First-principles data

| Formula | Case | Functional | Remark | Infrared intensity per cell for polarization perpendicular to the surface [km/mol] |
|---|---|---|---|---|
| bare TiN(100) | band of the antisymmetric Si-C stretch of CH3 bonded to Si (mixed with the rock of CH3 bonded to Si; N-Si stretch of Si bonded to three C and N; the higher in wavenumber of 2 such; one mode per cell) at the reacting site after the step SiMe3Cl → SiMe3* + Cl*, 1.2 nm² cell | r²SCAN+rVV10 | not checked against measurements; the product may have lower forms | 6.0 |